Within r²SCAN+U, Cr₂Mn₃O₈ (#12) is found to have a net magnetic moment μ of 0.0 μ_B/atom.

Within r²SCAN+rVV10, RbCuCrTe2S (P21/m) is found to have a net magnetic moment μ of 0.5 μ_B/atom.

Within r²SCAN, Cd₂IrLi₃O₆ (#12) is found to have a net magnetic moment μ of 0.0 μ_B/atom.

Within r²SCAN, HfRu₅Ta₄ (#123) is found to have a net magnetic moment μ of 0.0 μ_B/atom.

Within r²SCAN, SiY₂Zn (#11) is found to have a net magnetic moment μ of 0.2 μ_B/atom.

Within r²SCAN, Al₂CeZn₂ (#139) is found to have a net magnetic moment μ of 0.0 μ_B/atom.

GaMo₄Se₄Te₄ (#216) was studied in r²SCAN, where its net magnetic moment μ equals 0.1 μ_B/atom.

Ni₄PdPt₅ (#47) was studied in r²SCAN, where its net magnetic moment μ equals 0.6 μ_B/atom.

Fe₂NbO₂₄P₆V₃ (#1) was studied in r²SCAN+U, where its net magnetic moment μ equals 0.1 μ_B/atom.

FeC₄PH₁₂Br₄ (#216) was studied in r²SCAN+rVV10, where its net magnetic moment μ equals 0.0 μ_B/atom.

Fe₄Pd₁₅V (#123) was studied in r²SCAN, where its net magnetic moment μ equals 1.0 μ_B/atom.

Within r²SCAN+rVV10, CrNiSe₂ (#14) is found to have a net magnetic moment μ of 0.0 μ_B/atom.